DFT results

Formula	Space group	Case	Theory	Remark	Result
amorphous InGaZnO4	-	In atom (with a share of the trapped electrons; neighbours O at 2.18, 2.19, 2.33, 2.35 and 2.49 Å; nearest metal In at 2.94 Å; 5.32 Å from the defect) at interstitial H (charge -1; as a hydroxyl; nearest metals Zn at 2.3 Å, Ga at 2.4 Å, Zn at 2.6 Å, Ga at 2.7 Å and Zn at 2.7 Å)	HSE06 on r2SCAN geometries	such values missed their lab check, which had only other elements; a learned potential made the glass; the structure isn't a minimum in HSE06; it may ionize in a larger cell; metals trap two of the electrons, and in HSE06 such forms are almost never as stable as charge +1; includes a lasting rearrangement of the glass	¹¹⁵In quadrupole coupling C_Q (eQV_zz/h) 205 MHz; η (EFG) 0.79
amorphous SiO$_{2}$ with 4.1 OH per 100 Å² of surface	-	reaction O-[C4H12NSi]* + TiCl4 → O-TiCl3* + [C4H12NSi]Cl at a full inhibitor layer of bis(dimethylamino)dimethylsilane (bound by SiMe2(NMe2)2 + H* → SiC4H12N* + C2H7N; 2.1 per nm²), less one molecule per cell,, surface cell area 1.45 nm²	r2SCAN+rVV10	one patch of a glass that a learned potential made; the reference layer relaxed to a lower form; the slab has a lower form	TS bond length of the reacting Si–Cl pair 2.59 Å; TS bond length of the reacting Ti–O pair 2.08 Å; TS bond length of the reacting Si–O pair 2.18 Å; TS bond length of the reacting Ti–Cl pair 2.41 Å
clean Ru(0001) surface	-	reaction [C2H5O]* + Hf(OtBu)4 → OtBu* + [C2H5O]Hf(OtBu)3 (Hf(OtBu)4 = tetrakis(tert-butoxo)hafnium) at a full inhibitor layer of ethanol (bound by EtOH → C2H5O* + ½ H2; 5.7 per nm²), less one molecule per cell,, surface cell area 1.57 nm²	r2SCAN+rVV10	not checked against measurements; an unconfirmed saddle	ΔE$_{TS}$ (vs. separated reactants) 0.81 eV; E$_{TS}$ − E$_{IS}$, with the adsorbed state as initial state (IS) 1.72 eV
diamond cubic Si	Fd-3m	Sn on Si's site next to interstitial Si, charge +2	r²SCAN	such values missed their lab check; one k-point can split like atoms by about 0.3 eV; the frozen core may make Si's shifts 10 to 20% too large	Si 2p binding energy shift relative to defect-free bulk in the initial-state approximation (single atom 1.4 Å from the defect centre) 1.95 eV; initial-state Si 2p core-level binding-energy shift relative to the perfect crystal, averaged over 2 atoms 2.1 Å from the defect center 1.05 eV; initial-state Si 2p core-level binding-energy shift relative to the perfect crystal, averaged over 4 atoms 3.2 Å from the defect center 0.94 eV; initial-state ΔE$_{B}$(Si 2p) w.r.t. perfect crystal (avg. of 2 atoms at r = 3.5 Å from defect center, lower-valued of 2 site types at this r) 0.53 eV; Si 2p BE(defective) − BE(pristine), initial state only, 2-atom mean for the higher-valued of 2 kinds of site at 3.5 Å from the defect centre 1.09 eV; Si 2p binding energy shift relative to defect-free bulk in the initial-state approximation (single atom 4.2 Å from the defect centre) 0.89 eV